According to r2SCAN meta-GGA, Sr2ErRuO6 in P21/c has a formation energy of -2.77 eV atom⁻¹.
According to r2SCAN meta-GGA, InGeNbO6 in P42nm has a wavenumber of the highest-lying longitudinal polar phonon of 814 cm⁻¹.
At the r²SCAN+rVV10 level, Al<sub>3</sub>Te<sub>3</sub>I in Pnma shows an Al RMS displacement per axis at 298 K of 0.132 Å, a Te RMS displacement per axis at 298 K of 0.128 Å and an I RMS displacement per axis at 298 K of 0.158 Å.
According to r2SCAN meta-GGA, TaEuBa<sub>2</sub>O<sub>6</sub> in R-3 has an rms thermal displacement of O atoms parallel to c at 298 K of 0.125 Å and a u<sub>rms</sub> of O perpendicular to c at 298 K of 0.110 Å.
At the r²SCAN+U+rVV10 level, KFeBr3 in Pnma shows a K RMS displacement per axis at 298 K of 0.155 Å, a Fe RMS displacement per axis at 298 K of 0.125 Å and a Br RMS displacement per axis at 298 K of 0.128 Å.
According to r²SCAN+rVV10 and r²SCAN, orthorhombic GeS2 in Fdd2 has a maximum thickness-shear-mode (TSM) coupling coefficient k² of 0.8 %, a largest effective e<sub>31</sub> of a substrate-clamped film of 0.08 C m⁻² and a maximum piezoelectric energy-harvesting figure of merit (FOM) of 0.13 GPa.
At the r2SCAN meta-GGA level, AgPS<sub>2</sub> in C2/c shows an electronic contribution to the dielectric constant of 6.57, an ε<sub>ionic</sub> of 2.84, a RI of 2.56, an optical anisotropy Δn of 0.340, an optical reflectivity at photon energies below E<sub>g</sub> of 0.193 and an α<sub>el</sub> of 13.8 Å³ per formula unit.
According to r²SCAN with spin–orbit coupling, wurtzite-stannite SnHgAg<sub>2</sub>S<sub>4</sub> (remark: The undoped crystal's own electrons and holes change the coefficient by 10 μV/K or more up to 10¹⁹ per cm³ at 600 K and up to 10¹⁹ at 900 K, and the second set's often at heavier doping and lower temperature too. Those values, of which some even have their sign reversed, hang on the gap, and on giving electrons and holes the same relaxation time. r2SCAN usually makes a gap too narrow. HSE06 gives these bands a gap of 1.04 eV) has a σ<sub>aa</sub>/τ at zero doping and T = 300 K of 0.0011 ×10¹⁸ per Ω m s, a σ<sub>aa</sub>/τ at zero doping and T = 600 K of 0.11 ×10¹⁸ per Ω m s, a σ<sub>aa</sub>/τ at zero doping and T = 900 K of 0.65 ×10¹⁸ per Ω m s, a conductivity-to-relaxation-time ratio (undoped, b direction, 300 K) of 0.00079 ×10¹⁸ per Ω m s, a conductivity-to-relaxation-time ratio (undoped, b direction, 600 K) of 0.087 ×10¹⁸ per Ω m s and a conductivity-to-relaxation-time ratio (undoped, b direction, 900 K) of 0.52 ×10¹⁸ per Ω m s.
At the r2SCAN meta-GGA level, Ag<sub>2</sub>SrSiSeS<sub>3</sub> in P1 (remark: signs depend on the cell's orientation) shows a linear electro-optic coefficient r<sub>62</sub> of -1.26 pm/V, a linear electro-optic coefficient r<sub>23</sub> of 0.96 pm/V, a linear electro-optic coefficient r<sub>31</sub> of -0.94 pm/V, a linear electro-optic coefficient r<sub>63</sub> of -0.64 pm/V, a linear electro-optic coefficient r<sub>33</sub> of -0.52 pm/V and a linear electro-optic coefficient r<sub>42</sub> of -0.50 pm/V.
At the r2SCAN meta-GGA level, AlZnPS in R3m shows a Zn RMS displacement per axis at 298 K of 0.102 Å, an Al RMS displacement per axis at 298 K of 0.086 Å, a P RMS displacement per axis at 298 K of 0.083 Å and a S RMS displacement per axis at 298 K of 0.087 Å.
At the r²SCAN+rVV10 level, AuAsS in Pca21 shows a root mean square displacement (RMSD) of S along the crystallographic a axis at 298 K of 0.148 Å, a b-axis RMS displacement of S at 298 K of 0.089 Å and an rms thermal displacement of S atoms parallel to c at 298 K of 0.090 Å.
According to r2SCAN meta-GGA, Li<sub>3</sub>AlB<sub>2</sub>O<sub>6</sub> in P-1 has a root mean square displacement (RMSD) of Li along the crystallographic a axis at 298 K of 0.103 Å, a b-axis RMS displacement of Li at 298 K of 0.127 Å, an rms thermal displacement of Li atoms parallel to c at 298 K of 0.117 Å, a root mean square displacement (RMSD) of Al along the crystallographic a axis at 298 K of 0.067 Å, a b-axis RMS displacement of Al at 298 K of 0.085 Å and an rms thermal displacement of Al atoms parallel to c at 298 K of 0.084 Å.
According to r²SCAN with spin–orbit coupling, electrons in the conduction band of Be<sub>17</sub>Zr<sub>2</sub> in R-3m (remark: The undoped crystal's own electrons and holes change the coefficient by 10 μV/K or more up to 10²¹ per cm³ at 300 K, up to 10²¹ at 600 K and up to 10²¹ at 900 K, and the second set's often at heavier doping and lower temperature too. Those values, of which some even have their sign reversed, hang on the overlap, and on giving electrons and holes the same relaxation time) has a S (900 K, doping 1e+18 cm⁻³) of 5 μV/K, a S (900 K, doping 1e+19 cm⁻³) of 5 μV/K, a S (900 K, doping 1e+20 cm⁻³) of 5 μV/K and a S (900 K, doping 1e+21 cm⁻³) of 4 μV/K.
At the HSE06 hybrid DFT level, the C(1s) photoemission peak of rhombohedral B<sub>4</sub>C shows a core-electron binding energy (CEBE) measured from the VB top of 283.16 eV.
At the HSE06 with spin–orbit coupling level, holes in NbGaCa<sub>2</sub>O<sub>6</sub> in C2/m shows a S (900 K, doping 1e+18 cm⁻³) of 805 μV/K, a S (900 K, doping 1e+19 cm⁻³) of 607 μV/K, a S (900 K, doping 1e+20 cm⁻³) of 410 μV/K and a S (900 K, doping 1e+21 cm⁻³) of 227 μV/K.
At the r2SCAN meta-GGA level, Ca<sub>3</sub>P<sub>3</sub>N<sub>7</sub> in P2/c (300 K) shows a frequency below which phonons contribute 50% of κ<sub>L</sub> in 100 nm grains of 122 cm⁻¹ and a frequency below which phonons contribute 90% of κ<sub>L</sub> in 100 nm grains of 593 cm⁻¹.